r2SCAN predicts that a Ga atom (bonded to 4 O; 3.31 Å from the defect) at an O vacancy (charge 0; the missing O was bonded to 2 In and 1 Ga; nearest metals Ga at 1.6 Å, In at 1.8 Å, In at 2.4 Å, Ga at 3.3 Å and Zn at 3.4 Å) in a-InGaZnO4 obtained at a quenching rate of 3 K ps⁻¹ (remark: not checked against measurements; a learned potential made the glass; with the core hole its sign may differ) has a Ga 1s binding energy shift in the initial-state approximation, relative to the Ga mean in the pristine film of 0.03 eV and a ΔEB(Ga 1s, initial state) with respect to the same site in the defect-free cell of -0.03 eV.
transition-state theory on optB88-vdW//r2SCAN+rVV10 predicts that tricarbonyl(cycloheptatriene)molybdenum adsorbed on a full inhibitor layer of bis(dimethylamino)dimethylsilane (bound by SiMe2(NMe2)2 + H* → SiC4H12N* + C2H7N; 2.1 per nm²) on amorphous SiO2 with 4.1 OH per nm² (1.45 nm² cell) (remark: not checked against measurements; one patch of a glass that a learned potential made; the slab has a lower form; with estimated vibrations) has an activation energy of non-dissociative desorption at 250 °C (Arrhenius) of 0.98 eV, a log10 of the molecular desorption rate constant in s⁻¹ at 150 °C of 6.3, a log10 of the molecular desorption rate constant in s⁻¹ at 250 °C of 8.5 and a log10 of the molecular desorption rate constant in s⁻¹ at 350 °C of 10.0.
HSE06 predicts that W on Hf's site in HfO2 (Pca21) (in its lowest form at each charge) (remark: the supercell may bias an open shell's anisotropy; not checked against measurements) has a Fermi level above EV at which the stable charge state changes between +2 and +1, for a hydrostatic volume change of -1.5% of 2.988 eV, a Fermi level above EV at which the stable charge state changes between +2 and +1, for a hydrostatic volume change of +1.5% of 3.023 eV, a defect level E(+2/+1) − Ev, (001) biaxial strain of -2% of 2.942 eV, a (+2/+1) charge transition level above the VBM at -1% strain under uniaxial stress along [100] of 2.950 eV and a (+2/+1) charge transition level above the VBM at +1% strain under uniaxial stress along [100] of 3.051 eV.
optB88-vdW//rev-vdW-DF2 predicts that atomic oxygen overlayer on the ruthenium (10-15) surface (in-plane cell area 1.35 nm²) (remark: the surface itself rearranges) has a mean formation energy per adsorbate at 21.4 per nm², against O2(g) of -1.82 eV.
rev-vdW-DF2 gives the band of the antisymmetric stretch of H bonded to two Si (one mode per cell) at the reacting site after the step SiH2Cl* → SiH* + HCl(g) (at two bonded surface atoms (Si-SiH2Cl and Si-H)) on otherwise H-covered Si(110) (1.3 nm² cell) (remark: the product may have lower forms) a vibrational frequency in the harmonic approximation of 1525 cm⁻¹.